DFT results

formula  space group  case  theory  remark  result
Pd2GeIn  C222  at 5 GPa  SCAN  -  computed band gap 0.0 eV
Pd2TeSe3  P21  +0.8% biaxial strain in the (010) plane  DFT (PBEsol)  -  density of states within about 0.4 eV of the Fermi level 0.562 states/eV per atom; energy relative to the unstrained cell 0.828 meV/atom; mean in-plane stress, positive in tension 0.762 GPa
LiAgCuTe2  No. 12  -  SevenNet-0 (machine-learned potential)  doubtful: it relaxed to a cell whose proportions differ from the given one's by over 8%  bulk modulus 35 GPa
Ti2RuNiSi2  No. 11  -  DFT (PBE)  -  volume 14 Å³ per atom
Janus SnSSe  -  (0001) biaxial strain, ε = -1.5%  PBE+D3(BJ)  doubtful  hole mass (harmonic mean over directions) 0.450 m_e
nickel niobate  No. 2  -  DFT (PBEsol)  -  formation energy -2.2 eV per atom
InGaAsBi  No. 160  in the InGaAsSb lattice  DFT (PBEsol)  -  bulk modulus 61 GPa
ZnSiN2  P3m1  +1.2% biaxial strain in the (0001) plane  PET-OMat-S (machine-learned potential)  without LO-TO splitting  highest zone-center phonon 976 cm⁻¹